First-principles data

As1 Mg1 Se3 (No. 148) was studied in hybrid DFT (HSE06), where its calculated minimum direct band gap equals 2.41 eV and its calculated band gap including spin-orbit coupling equals 2.30 eV.

Co1 Rh1 Sn1 Ti1 (No. 216) was studied in DFT (r2SCAN), where its unscreened plasma frequency equals 1.32 eV, its Fermi-surface rms average of v_F equals 2.34 ×10⁵ m/s, its ρ_0λ product equals 67.5 ×10⁻¹⁶ Ω m² and its current spin polarization equals 100 %.